trigonal Mg₃ScZn₈ in No. 156, neutral vacant zinc site (Va(Zn)) (site 3 of 4), 36-atom cell, from the pure elements by PET-OMat-S (machine-learned potential) → E_f 0.9 eV
orthorhombic Li₄Mg₂SiGe in No. 35, neutral fluorine at an interstitial site (Fᵢ), 32-atom cell, from the pure elements by PBEsol+D3 (remark: doubtful: it includes the strain energy of another functional's geometry) → E_f -3.7 eV
triclinic Cd₅Hg₃Se₆Te₂ in No. 1, neutral vacant selenium site (Va(Se)) (site 1 of 6), 32-atom cell, from the pure elements by r2SCAN → E_f 1.8 eV
TlIO3 in R3m, neutral Tl vacancy, 45-atom cell, from the pure elements by r2SCAN (remark: doubtful: a missing or small moment may come from starting with too little spin, or none) → E_f 2.9 eV
orthorhombic ordered Si₀.₅Ge₀.₂Sn₀.₃ in No. 44, neutral vacant germanium site (Va(Ge)) (next to 4 Si), 30-atom cell, from the pure elements by HSE06 (remark: doubtful: it includes the strain energy of another functional's geometry) → E_f 4.1 eV
monoclinic LaAg₂O₄ in No. 15, neutral vacant oxygen site (Va(O)), 28-atom cell, from the pure elements by HSE06 (remark: doubtful: it includes the strain energy of another functional's geometry) → E_f -0.3 eV
trigonal RuI₃ in No. 162, neutral iodine on the ruthenium site (I(Ru)), 24-atom cell, I-rich by PET-OMat-S (machine-learned potential) (remark: doubtful: it includes the strain energy of another functional's geometry) → E_f 0.8 eV
Hf3Co in Cmcm, neutral Co vacancy, 24-atom cell, Co-rich by LDA (remark: doubtful: it includes the strain energy of another functional's geometry) → E_f 2.1 eV
cubic ordered Ba₀.₅Sr₀.₅Mg₂ in No. 216, neutral vacant strontium site (Va(Sr)), 24-atom cell, from the pure elements by r2SCAN (remark: doubtful) → E_f 1.7 eV
rhombohedral WTi₂VC₄ in No. 166, neutral vanadium on the tungsten site, 32-atom cell, from the pure elements by r2SCAN → E_f -1.3 eV
MnYBaS₄ in P2₁/m, neutral antisite manganese on the yttrium sublattice, 28-site supercell, all Δμ = 0 relative to the elemental phases by BEEF-vdW (remark: doubtful: it includes the strain energy of another functional's geometry) → E_f 4.5 eV
trigonal ZrNi₆Ge₆ in No. 162, neutral zirconium on the germanium site (Zr(Ge)) (site 1 of 3), 39-atom cell, from the pure elements by PET-OMat-S (machine-learned potential) → E_f 0.6 eV